Computed values

Crystal & Space group & Theory & r2SCAN electronic specific heat coefficient γ, including any spin-orbit correction [mJ/(mol K²)] & Superconducting transition temperature from anisotropic Eliashberg theory in r2SCAN, including any correction for spin-orbit coupling [K] & EPC constant λ & Isotropic Eliashberg T$_{c}$ [K] & λ⟨ω²⟩ (r2SCAN, with any SOC correction) [meV²] & ω$_{log}$ (r2SCAN, with any SOC correction) [meV] \\
\hline
YPdPt$_{4}$Al$_{2}$ & I4/mmm, #139 & Eliashberg theory (on r²SCAN's linear response, with PBEsol's spin-orbit correction) & 4.41 & 0.0 & 0.13 & 0.0 & 48 & 13.8 \\